Compound	Space group	experimental value	Method	Remark	Energy of formation [eV/atom]
Al3GaZn2O8	No. 8	-	revPBE	doubtful: it includes the strain energy of another functional's geometry	-2.17
VNb3Se8	No. 156	-	DFT-LDA	doubtful: it includes the strain energy of another functional's geometry	-0.85
MgGeO3	No. 8	MgGeO3 (phase not stated): formation enthalpy -1208.3 kJ/mol (298 K)	DFT (PBE)	-	-1.94
ZrSiO4	No. 3	ZrSiO4 (phase not stated): formation enthalpy -2036 kJ/mol (298 K)	DFT (PBE)	doubtful: it includes the strain energy of another functional's geometry	-2.96
Sc2RuLi	No. 225	-	SevenNet-0 (machine-learned potential)	-	-0.39
Ti2MoCu3	P3m1	-	DFT (PBEsol)	doubtful: it includes the strain energy of another functional's geometry	0.18
SnHfSi2O8	No. 119	-	DFT (PBE)	doubtful: it includes the strain energy of another functional's geometry	-2.54
Sb4NBr	P3m1	-	SevenNet-0 (machine-learned potential)	doubtful: it includes the strain energy of another functional's geometry	0.21